Simulation summary

## triplite (manganese(II) phosphate fluoride), (110) facet
r2SCAN+U results
surface energy: 0.77 J/m2